DFT results

(010)-oriented AgNbRb₂S₄ surface [Fddd, no. 70], 10.1 Å thin film; rev-vdW-DF2; ionization potential: 5.0 eV
MoCo6Al [P-6m2], Mn substituting for Co (site 2 of 2), 1 in 18; PBEsol; near-Fermi-level density of states (DOS, window half-width ≈ 0.4 eV): 1.286 states/eV per atom; spin polarization near the Fermi level: -4.49 %; net magnetic moment of the simulation cell (spin only): 5.442 μB; largest local spin magnetic moment μ_spin: 1.989 μB
Mo3Al8 [C2/m], Li substituting for Al (site 4 of 4), 1 in 24; HSE06; substitution energy E_sub: 1.4 eV
CoMoTiV [F4̄3m, no. 216]; HISS (remark: doubtful); mean magnitude of the group velocity on the Fermi surface: 3.579 10⁵ m/s
(100)-oriented InPt₂U₂ surface [P4/mbm, no. 127], 7.7 Å thin film; PBEsol (remark: not the ground state); vacuum work function: 3.5 eV
(101̄0)-oriented Pb₂S₂SeSn surface [P3̄m1, no. 164], 10.9 Å thin film; LDA; ionization potential: 5.0 eV
(100)-oriented orthorhombic perovskite GeO₃Zn surface, 7.6 Å thin film; vdW-DF-C09; E_vac − E_CBM: 4.9 eV
C40 CrSi₂, Sn replacing Si (Sn_Si), 1/18 substitution; DD-r2SCANH; calculated largest spacing between adjacent energy levels near the Fermi level: 0.710 eV; calculated E_gap (HOMO-LUMO): 0.710 eV; vs observed: undoped CrSi2 (C40, P6222): band gap = 0.35 eV (single crystal)